Calculated properties

At the TASK level, an O vacancy with added H near the interface of amorphous SiO2 on amorphous InGaZnO4 (1.3 Å into the amorphous InGaZnO4 from interface 1) (remark: one site in one model; the glass itself may hold the carrier; the passivant doesn't stay bonded at the defect; includes a wider rearrangement of the stack; the same calculation in HSE06 missed its lab check) shows an E$_{t}$ − E$_{v}$ (+3/+1), a-InGaZnO$_{4}$ of 2.00 eV. At the r2SCAN level, a single oxygen vacancy with an added SH unit near the amorphous Al$_{2}$O$_{3}$/amorphous InGaZnO$_{4}$ heterointerface (0.2 Å deep in a-InGaZnO$_{4}$, measured from interface 1) (remark: one site in one model; a metastable level in HSE06; the glass itself may hold the carrier; the passivant doesn't stay bonded at the defect; the same calculation in HSE06 missed its lab check) shows an E$_{t}$ − E$_{v}$ (+2/+1), a-InGaZnO$_{4}$ of 0.64 eV.